Simulation summary

| formula | case | method | remark | result |
|---|---|---|---|---|
| α-cristobalite SiO2(101) with 4.9 single silanols per nm² | band of the symmetric Si-C stretch of CH3 bonded to Si (mixed with the symmetric Si-O stretch of O bonded to two Si; one mode per cell) at the reacting site before the step O-SiMe3* + ZrCp(NMe2)3 → O-Zr(C5H5)(NMe2)2* + SiMe3(NMe2) (earlier: SiMe3(NMe2) binds at O-H and loses NMe2 as HNMe2), 1.6 nm² cell | GGA-PBEsol | not checked against measurements; less sure, as it couples to atoms that were held; rough, from few k-points | IR intensity per cell summed over both in-plane directions 1.1 km/mol |
| m-hafnium dioxide | Hf-site Sn next to Hf-site Lu, charge +1, spin 1, about C1 symmetry, nucleus: Hf with 7 O at 2.01 to 2.34 Å, 3.77 Å from the atom with the most spin | PBEsol on HSE06 geometries | - | ∫(ρ↑ − ρ↓) dV over the atom's Voronoi cell -0.011 electrons |